DFT results

Compound, Symmetry, Case, Method, Result
La5RuSn2, Pbam, -, vdW-DF3-opt2, DOS within ~0.4 eV of EF 0.904 states/eV per atom
Cs2VOF5, I4mm, "(100) surface, 12.4 Å film", optPBE-vdW, EA 5.10 eV
MoTaN, "P4/nmm, #129", "Se-for-N substitution (SeN), 6.25% Se", HSE, DOS within ~0.4 eV of EF 0.233 states/eV per atom
V2NbTa2C5, I4/mmm, "(110) surface, 4.3 Å film", r²SCAN+SOC, DOS within ~0.2 eV of EF 0.426 states/eV per atom